According to PBE0-D3(BJ)//ωB97X-D3(BJ), the gas-phase ion-pair formation e⁻ + ScCl2(NEtMe) → ScCl(NEtMe)⁺ + Cl⁻ + e⁻ (remark: not checked against measurements) has a 0 K thermochemical limit for the reaction of 7.48 eV.

According to r2SCAN + T-matrix and Boltzmann transport, an In dopant on a Si site (In_Si) in β-silicon nitride [P63/m] (-1 charge state, excluding phonon scattering by free carriers, isotropic average) (remark: this method missed its lab check on dopants that give free carriers; the defect's scattering is probably a little low; may not be converged in the phonon mesh; this method makes the pure crystal's conductivity far too high; a defect's relative effect may be much too large) has a threshold defect concentration (10% decrease in lattice thermal conductivity κ_lat, 300 K) of 1.8e+18 per cm³ and a threshold defect concentration (50% decrease in lattice thermal conductivity κ_lat, 300 K) of 3.1e+19 per cm³.

At the r²SCAN level, oxygen-vacancy–fluorine complex near the interface of an amorphous HfO2 film on amorphous In2O3 (distance from interface 1 into the amorphous HfO2: 5.4 Å) (remark: one site in one model; a nearby site is lower; a lower state of another sort isn't counted; a lower structure may be missing; not checked against measurements) shows a passivation reaction energy at the midgap Fermi level of amorphous In2O3, chemical potential set by F2 molecules (negative if exothermic) of -4.15 eV and an energy change on passivation from HF, evolving 1/2 H2, with the Fermi level at midgap of amorphous In2O3 (exothermic < 0) of -1.33 eV.

According to optB88-vdW on rev-vdW-DF2 geometries, an ordered monolayer of the phosphonic acid C6H7O3P (R-PO(OH)2 → RPO3* + H2, R = phenyl) on bare W(110) (3.54 molecules per nm², 1 per cell) (remark: not checked against measurements; noisy by about 0.05 eV) has a substrate workfunction (WF) before SAM deposition of 5.06 eV.